First-principles data

Crystal, Space group, Functional, Result
SrGd2O4, Pnma, DFT-r2SCAN, "hole effective mass along the a axis 4.5 m0; m*_h,b 5.8 m0; effective hole mass along the crystallographic c axis 6.6 m0"
triclinic Ca5(AsO4)3F apatite, -, DFT-r2SCAN, hole effective mass along a direction 20° from [110] 15 m0; hole effective mass along a direction 7° from [1−1−1] 22 m0; hole effective mass along a direction 16° from [1−11] 41 m0
C12H4O2S5, "P-1, No. 2", r2SCAN+rVV10, hole effective mass along a direction 16° from [111] 1.1 m0; hole effective mass along a direction 17° from [1−1−1] 1.2 m0
Ag2WTe4O12, "C2/c, No. 15", DFT-r2SCAN, "m*_h,b 5.7 m0; hole effective mass along a direction 14° from [101] 17 m0; hole effective mass along a direction 11° from [10−1] 49 m0"
Sr4CaFe2O6S2, "P-4m2, No. 115", DFT-r2SCAN, m* of holes parallel to the (001) plane 1.2 m0
SrGe2As2, P42mc, r2SCAN+rVV10, m* of holes parallel to the (001) plane 0.28 m0; effective hole mass along the crystallographic c axis 0.29 m0
C11H10Cu2I2N2S, "P-1, No. 2", r2SCAN+rVV10, hole effective mass at 8° from the c axis 7.4 m0; hole effective mass at 11° from the b axis 12 m0; m_h at 3° to the (100) plane normal 26 m0
Fe3(BO3)F3, P63/m, r2SCAN+U, effective hole mass along the crystallographic c axis 12 m0
SnGeO4, I41md, DFT-r2SCAN, m* of holes parallel to the (001) plane 1.3 m0; effective hole mass along the crystallographic c axis 2.1 m0
C12H18N2O2, "C2/c, No. 15", r2SCAN+rVV10, effective hole mass along the crystallographic c axis 3.3 m0
C12H15NO4, "P-1, No. 2", r2SCAN+rVV10, hole effective mass at 6 degrees from the crystallographic a direction 5.8 m0; hole effective mass at 13° from the b axis 24 m0
Na2CrMoO4, "P2/m, No. 10", r2SCAN+U, "m*_h,b 1.3 m0; hole effective mass along a direction 10° from [101] 41 m0"
PuICl2, "Cmcm, No. 63", r2SCAN+rVV10, "hole effective mass along the a axis 3.2 m0; effective hole mass along the crystallographic c axis 8.1 m0; m*_h,b 8.3 m0"
RbInAl2Cl8, R-3, r2SCAN+rVV10, m* of holes parallel to the (001) plane 8.3 m0; effective hole mass along the crystallographic c axis 47 m0
BaVO2(AsO4), "P21/c, No. 14", DFT-r2SCAN, "m*_h,b 1.8 m0; m_h at 4° to the (100) plane normal 4.3 m0; hole effective mass at 4° from the c axis 29 m0"
CsLaTiO4, "P21/m, No. 11", DFT-r2SCAN, "m*_h,b 7.9 m0; hole effective mass at 4 degrees from the crystallographic a direction 16 m0"